Calculated properties

With r²SCAN, we obtain for substitutional Fe on the vanadium site in trigonal VPt2S6 (P-3m1, trigonal) (1 out of 4) (remark: doubtful: it includes the strain energy of another functional's geometry) a substitutional energy of 2.1 eV.

Calculations on substitutional Sc on the Ti site in tetragonal TiV5Pd2 (P-4m2, tetragonal) (1 out of 4) with SevenNet-0 (machine-learned potential) yield a substitutional energy of 0.5 eV.

Calculations on I substituting for Te (site 1 of 5) in Ga7Te10 (R32) (1 in 20) with LDA (remark: doubtful: it includes the strain energy of another functional's geometry) yield a substitutional energy of 0.3 eV.

With GGA-PBEsol, we obtain for substitutional P on the S site in trigonal Hg4SSe3 (P3m1, trigonal) (1 out of 4) a substitutional energy of 1.1 eV.

With r²SCAN, we obtain for substitutional Fe on the Ga site in chalcopyrite CGSe (I-42d, tetragonal) (1 out of 8) a substitutional energy of 1.0 eV.

With r²SCAN, we obtain for substitutional Li on the Mg site (site 2 of 3) in orthorhombic Mg5Sb (Cmmm, orthorhombic) (1 out of 30) a substitutional energy of -0.4 eV.

Calculations on substitutional B on the N site (next to 4 Ti and 2 Zr) in tetragonal ZrTi3N4 (I4/mmm, tetragonal) (1 out of 16) with HSE yield a substitutional energy of 2.2 eV.

With LDA, we obtain for substitutional Sn on the As site (site 6 of 6) in monoclinic In2Ga2PAs3 (Pm, monoclinic) (1 out of 12) (remark: doubtful: it includes the strain energy of another functional's geometry) a substitutional energy of 1.3 eV.

With vdW-DF, we obtain for Sb substituting for Nb in Ba2LaNbO6 (C2/m) (1 in 4) (remark: doubtful: it includes the strain energy of another functional's geometry) a substitutional energy of 5.7 eV.

With r²SCAN, we obtain for substitutional Si on the C site (site 2 of 2) in tetragonal W4C3 (I4/mmm, tetragonal) (1 out of 15) a substitutional energy of 3.3 eV.

Calculations on substitutional Sn on the Sb site in orthorhombic Cu3SbTe4 (Pmn21, orthorhombic) (1 out of 4) with LDA (remark: doubtful: it includes the strain energy of another functional's geometry) yield a substitutional energy of -0.7 eV.

With GGA-PBEsol, we obtain for substitutional Nb on the Hf site (site 1 of 3) in tetragonal Hf5RuZn4 (P4/mmm, tetragonal) (1 out of 20) (remark: doubtful) a substitutional energy of 0.6 eV.

Calculations on substitutional Bi on the Mn site in rhombohedral CaMnC2O6 (R-3, rhombohedral) (1 out of 4) with GGA-PBEsol yield a substitutional energy of 3.0 eV.

With LDA, we obtain for Te substituting for Bi (site 1 of 2) in Rb3KNa2Bi2 (P3m1) (1 in 8) (remark: doubtful: it includes the strain energy of another functional's geometry) a substitutional energy of -0.9 eV.

With r²SCAN, we obtain for substitutional W on the U site in tetragonal LiCaUF8 (I-4, tetragonal) (1 out of 4) a substitutional energy of 5.7 eV.

Calculations on substitutional Ge on the Bi site in tetragonal Ca4BiTe2I (I4/mmm, tetragonal) (1 out of 4) with HSE (remark: doubtful: it includes the strain energy of another functional's geometry) yield a substitutional energy of 1.7 eV.

Calculations on substitutional C on the N site (site 3 of 4) in monoclinic Hf6ZrN7 (C2/m, monoclinic) (1 out of 21) with HSE yield a substitutional energy of 0.8 eV.

With r²SCAN, we obtain for substitutional O on the F site (site 2 of 4) in tetragonal barium tetrafluoridobromate(III) (I-4, tetragonal) (1 out of 32) a substitutional energy of 2.3 eV.

With r²SCAN, we obtain for substitutional Co on the Si site (6-fold site) in benitoite-type BaSi4O9 (1 out of 8) a substitutional energy of 7.2 eV.

With GGA-PBEsol, we obtain for substitutional Ti on the Hf site in trigonal HfZrAsP (P-3m1, trigonal) (1 out of 8) a substitutional energy of 0.3 eV.

Calculations on substitutional Sn on the Nb site in rhombohedral Zr2Ti2NbN5 (R-3m, rhombohedral) (1 out of 4) with PET-MAD-S 1.6 (machine-learned potential) yield a substitutional energy of 4.6 eV.

Calculations on substitutional La on the Ca site in tetragonal CaRhAl5 (P4/mmm, tetragonal) (1 out of 4) with TM (remark: doubtful: it includes the strain energy of another functional's geometry) yield a substitutional energy of -0.7 eV.

Calculations on substitutional Zn on the Cu site in cubic NbPtCu4 (F-43m, cubic) (1 out of 16) with r2SCAN+SOC (remark: doubtful: it includes the strain energy of another functional's geometry) yield a substitutional energy of -0.2 eV.

Calculations on substitutional Mo on the Mn site in tetragonal Sc2MnGe2 (P4/mbm, tetragonal) (1 out of 6) with PET-OMat-S (machine-learned potential) (remark: not the ground state) yield a substitutional energy of 0.3 eV.